{"formula": "2H-WSe2 (P63/mmc) with P on 1% of the Se sites (3.2×10²⁰ cm⁻³)", "case": "bulk layered crystal, periodic array of neutral dopants, at the undoped r2SCAN+rVV10 lattice, no spin-orbit coupling", "xc": "LAK on r2SCAN+rVV10 geometries", "remark": "not checked against measurements; the sampled k-points may miss some valleys", "Fermi level below the valence band edge [eV]": 0.167, "Fermi level below the conduction band edge [eV]": 1.318}
{"formula": "InAlP₂ (space group P-4m2) with 12.5% of the Al atoms replaced by Mg (1.4×10²¹ cm⁻³)", "case": "ordered alloy, periodic array of neutral dopants, at the undoped r2SCAN lattice, no spin-orbit coupling", "xc": "HSE06 on r2SCAN geometries", "remark": "not checked against measurements", "Fermi level below the valence band edge (undoped host with as many holes in jellium) [eV]": 0.317}
{"formula": "Be-doped 4H-SiC (P6₃mc, 1.3×10²¹ cm⁻³, 2.78% of Si sites substituted)", "case": "periodic array of neutral dopants, site beside 4 C (hexagonal), at the undoped r2SCAN lattice, site symmetry 3m, no spin-orbit coupling", "xc": "LAK on r2SCAN geometries", "remark": "not checked against measurements; another form is close in energy, and other methods may prefer it", "Fermi level below the valence band edge (undoped host with as many holes in jellium) [eV]": 0.312}
{"formula": "crystalline GaSb (F-43m) containing 6.25 Cd_Ga impurities per hundred Ga sites (1.1×10²¹ cm⁻³)", "case": "periodic array of neutral dopants, at the undoped r2SCAN+rVV10 lattice, no spin-orbit coupling", "xc": "HSE06 on r2SCAN geometries", "remark": "not checked against measurements", "Fermi level below the valence band edge (undoped host with as many holes in jellium) [eV]": 0.388}
{"formula": "crystalline GaSb (F-43m) containing 6.25 Si_Sb impurities per hundred Sb sites (1.1×10²¹ cm⁻³)", "case": "periodic array of neutral dopants, at the undoped r2SCAN+rVV10 lattice, no spin-orbit coupling", "xc": "HSE06 on r2SCAN geometries", "remark": "not checked against measurements", "Fermi level below the valence band edge (undoped host with as many holes in rigid bands) [eV]": 0.386, "density of states at the Fermi level (undoped host with as many holes in rigid bands) [per eV per cm³]": 4.7e+21}
{"formula": "Sn-doped GaAs (F-43m, 6.9×10²⁰ cm⁻³, 3.12% of As sites substituted)", "case": "periodic array of neutral dopants, at the undoped r2SCAN lattice, no spin-orbit coupling", "xc": "TASK on r2SCAN geometries", "remark": "not checked against measurements", "Fermi level below the valence band edge (undoped host with as many holes in rigid bands) [eV]": 0.236, "density of states at the Fermi level (undoped host with as many holes in rigid bands) [per eV per cm³]": 4.6e+21}
{"formula": "Zn-doped Ge (Fd-3m, 3.12 at.% substitutional Zn, 1.4×10²¹ cm⁻³)", "case": "periodic array of neutral dopants, at the undoped r2SCAN lattice, no spin-orbit coupling, conduction band edge taken at L", "xc": "HSE06 on r2SCAN geometries", "remark": "not checked against measurements", "Fermi level below the valence band edge (undoped host with as many holes in rigid bands) [eV]": 0.726, "density of states at the Fermi level (undoped host with as many holes in rigid bands) [per eV per cm³]": 6.8e+21}
{"formula": "GaAlAs₂ (space group P-4m2) with 12.5% of the Ga atoms replaced by Be (1.4×10²¹ cm⁻³)", "case": "ordered alloy, periodic array of neutral dopants, at the undoped r2SCAN lattice, no spin-orbit coupling", "xc": "LAK on r2SCAN geometries", "remark": "not checked against measurements", "Fermi level below the valence band edge (undoped host with as many holes in jellium) [eV]": 0.284}
{"formula": "Ga-substituted Si₃Ge (P-4m2, 0.694% of Si atoms replaced, dopant density 2.5×10²⁰ cm⁻³)", "case": "ordered alloy, periodic array of neutral dopants, site beside 2 Si and 2 Ge, at the undoped r2SCAN lattice, site symmetry mm2, no spin-orbit coupling", "xc": "LAK on r2SCAN geometries", "remark": "not checked against measurements; another form is close in energy, and other methods may prefer it", "Fermi level below the valence band edge [eV]": 0.151, "Fermi level below the conduction band edge [eV]": 1.030}
{"formula": "AlP (F-43m) with Cd on 3.12% of the Al sites (7.6×10²⁰ cm⁻³)", "case": "periodic array of neutral dopants, at the undoped r2SCAN lattice, no spin-orbit coupling", "xc": "DFT-r2SCAN", "remark": "not checked against measurements", "Fermi level below the valence band edge [eV]": 0.103, "Fermi level below the conduction band edge [eV]": 1.933}
{"formula": "crystalline GaSb (F-43m) containing 6.25 Zn_Ga impurities per hundred Ga sites (1.1×10²¹ cm⁻³)", "case": "periodic array of neutral dopants, at the undoped r2SCAN+rVV10 lattice, no spin-orbit coupling", "xc": "TASK on r2SCAN geometries", "remark": "not checked against measurements", "Fermi level below the valence band edge [eV]": 0.400, "Fermi level below the conduction band edge [eV]": 1.306}
{"formula": "BP (F-43m) with C on 3.12% of the P sites (1.3×10²¹ cm⁻³)", "case": "periodic array of neutral dopants, at the undoped r2SCAN lattice, no spin-orbit coupling", "xc": "TASK on r2SCAN geometries", "remark": "not checked against measurements", "Fermi level below the valence band edge (undoped host with as many holes in rigid bands) [eV]": 0.405, "density of states at the Fermi level (undoped host with as many holes in rigid bands) [per eV per cm³]": 5.2e+21}